DFT results

Ge₄In₃Pt₃ [#229] by DFT-r2SCAN -> volume 19.0 Å³/atom
TlBO3 [C2/c] by DFT-HSE06 -> theoretical VBM–CBM gap 2.57 eV